| compound | symmetry | functional | theoretical Eg [eV] | expt. |
|---|---|---|---|---|
| B5C2 | P21/c | DFT-HSE06 | 3.67 | - |
| strontium metaphosphate (SrP2O6) | P2_1, #4 | DFT-HSE06 | 7.74 | SrP2O6 (amorphous): optical gap 6.8 eV (metaphosphate glass, thin sample, edge at 180 nm, VUV transmission edge) |
| brookite titanium dioxide | Pbca, #61 | r2SCAN+rVV10 | 2.72 | band gap 3.2 eV (brookite, direct) |
| Zr5NbC5 | C2/m, #12 | DFT-r2SCAN | 0.00 | - |
| La3YO6 | C2/m, #12 | DFT-HSE06 | 5.27 | - |
| CuCoInO4 | P2/m, #10 | r2SCAN+U | 0.90 | - |
| Rb2Li8Ca7B54F8 | P4mm, #99 | DFT-HSE06 | 0.44 | - |
| MnFeCo2 | P4/mmm, #123 | DFT-r2SCAN | 0.00 | - |
| zirconium nitride (ZrN) | P6_3/mmc, #194 | DFT-PBEsol | 0.00 | ZrN (phase not stated): band gap 0 eV (metallic, no gap) |
| Si3PH6 | I213 | DD-r2SCANH | 8.19 | - |
| AlN | Fd-3 | DFT-HSE06 | 3.96 | AlN (wurtzite, P63mc): band gap 6.2 eV (298 K) |
| double perovskite Cs2InSbCl6 | - | HSEsol | 0.90 | - |
| Mg2Co | Fm-3m | DFT-r2SCAN | 0.00 | - |
| W26S53 | Cm, #8 | DFT-HSE06 | 1.77 | - |
| CsLaAu4 | P4/nbm, #125 | DFT-r2SCAN | 0.00 | - |
| Sr3BiO5 | P1, #1 | DFT-r2SCAN | 2.32 | - |
| CrSeI | P3m1, #156 | DFT-HSE06 | 0.98 | - |
| LiMnCrO4 | P3_121, #152 | r2SCAN+U | 1.66 | - |
| calcium metaplumbate (CaPbO3) | R3c, #161 | DD-r2SCANH with spin-orbit coupling | 2.36 | - |
| Cs40Na10CrAg9Bi20 | P-1 | DFT-r2SCAN | 0.42 | - |
| Ge2Si3Se5 | C2, #5 | r2SCAN+rVV10 | 0.00 | - |
| NaAlGe2P4 | I-4, #82 | DFT-HSE06 | 1.57 | - |
| TiMnRu2 | Fm-3m, #225 | DFT-r2SCAN | 0.00 | - |
| Mg6TcO8 | Fm-3m, #225 | DFT-HSE06 | 3.51 | - |